Calculations on TiNb2Mo in Fm-3m with DFT (PBEsol) yield a lowest Γ-point phonon frequency excluding acoustic modes (imaginary reported as negative) of 166.2 1/cm.
With r2SCAN meta-GGA, we obtain for Pb6S2SeTe3 in No. 12 a lattice parameter a of 7.701 angstrom, a b-axis length of 13.34 angstrom and a c-axis length of 7.691 angstrom.
With DFT (PBEsol), we obtain for the (100) surface plane of BaCoSi2 in No. 59 (3.9 Å film) a vacuum work function of 2.6 eV.
With r2SCAN meta-GGA, we obtain for Zr6CuTe2 in P-62m a lattice parameter a of 7.657 angstrom, a c-axis length of 3.815 angstrom, a density ρ of 7.424 g/cm³, an average nearest-neighbor distance of 2.839 angstrom and a shortest interatomic distance d_min of 2.647 angstrom.
With r2SCAN meta-GGA, we obtain for a neutral V_Sn center (next to 2 Sb, 2 Se and 2 Te) in Sn4Sb2TeSe in No. 42 (32-atom cell) a mean outward relaxation of the nearest neighbours around the defect of 0.051 angstrom and a maximum atomic displacement in the host lattice of 0.363 angstrom.
With r2SCAN+rVV10, we obtain for a Li_Mg center (site 1 of 2) in Mg2CoWO6 in No. 146 (1 in 8) (remark: doubtful: the run may have ended in a false, metastable or unconverged electronic or spin state) a maximum site-projected spin moment of 2.790 μB.
Calculations on a N_O center (site 4 of 4) in monazite-type CaSeO4 (1 in 16) with r2SCAN meta-GGA yield a substitution energy E_sub of 4.7 eV.
With HSE06 hybrid DFT, we obtain for the (100) surface of SrNbO3 in Pnma (11.3 Å film) a calculated Eg of 0.0 eV.